## K2NaI2Br (Immm)
vdW-DF results
mean electron effective mass: 0.35 m_e

## Mg2AlIn3O8 (R-3m)
PBEsol results
mean electron effective mass: 0.27 m_e

## MgZnSe2 (Cm)
PBEsol results
mean electron effective mass: 0.14 m_e

## Cs3LiMoWO8 (P3m1)
r²SCAN results
mean electron effective mass: 2.79 m_e

## Pb2HgSe2Te (P-3m1)
rSCAN results
remark: doubtful: the gap is so narrow that the bands may be inverted
mean electron effective mass: 0.18 m_e

## ZrGeO4 (I4_1/amd)
HLE17 results
mean electron effective mass: 1.10 m_e

## Mg2CdZnSe4 (Amm2)
r²SCAN results
mean electron effective mass: 0.17 m_e

## BaMg2Sb2O8 (R-3)
N12 results
mean electron effective mass: 0.43 m_e

## BaPdO3 (P63/mmc)
OFR2 results
mean electron effective mass: 0.99 m_e

## GaAlBP3 (P3m1)
LDA results
mean electron effective mass: 0.40 m_e

## Sc2InY2N5 (I4mm)
r²SCAN results
mean electron effective mass: 0.28 m_e

## CaMgAsH (P4/nmm)
LDA+SOC results
mean electron effective mass: 0.37 m_e

## K3RbZnAs2 (R3m)
r²SCAN results
mean electron effective mass: 0.26 m_e

## Cd3Zn4Se7 (R3)
PBEsol results
mean electron effective mass: 0.07 m_e

## SrTiNb2O8 (C2/m)
PBEsol results
mean electron effective mass: 1.30 m_e

## MgBi2HfO6 (R3)
MS0 results
mean electron effective mass: 0.63 m_e

## KNaTeBr6 (P312)
r²SCAN results
remark: doubtful
mean electron effective mass: 1.52 m_e

## Na2CdSnTe4 (I-4)
AM05+U results
mean electron effective mass: 0.23 m_e

## KIF6 (R-3)
PBEsol results
remark: doubtful
mean electron effective mass: 2.84 m_e

## AgCd2AlS4 (I-42m)
HSE06 results
mean electron effective mass: 0.21 m_e

## Al2S2Se (Imm2)
mTASK results
mean electron effective mass: 0.41 m_e

## InGaB3N5 (Cm)
HSE06 results
mean electron effective mass: 0.49 m_e

## BaGe2Te3 (P-3m1)
MS-B86bl results
mean electron effective mass: 0.18 m_e

## NaRbKSb (F-43m)
HSE06 results
mean electron effective mass: 0.09 m_e